[DD-r²SCANH with spin-orbit coupling] orthorhombic RbBBrF3 in Pmn21: calculated VBM–CBM gap = 9.2 eV
[r2SCAN] SrAlSn in P63/mmc: calculated VBM–CBM gap = 0.0 eV
[r²SCAN+D4] rhombohedral HClO in R-3: calculated VBM–CBM gap = 3.4 eV
[HSE06] trigonal Ge3N4 in P-3m1: calculated VBM–CBM gap = 3.6 eV
[HSE06] tetragonal CsRb3Se2 in P-4m2: calculated VBM–CBM gap = 2.5 eV
[DD-r²SCANH with spin-orbit coupling] trigonal BaSb2O6 in P-31m: calculated VBM–CBM gap = 6.5 eV
[GW (G₀W₀@r²SCAN)] tetragonal KLiZnS2 in I-4m2: calculated VBM–CBM gap = 4.4 eV
[HSE06] rhombohedral CsNa(ClO4)2 in R3m: calculated VBM–CBM gap = 7.5 eV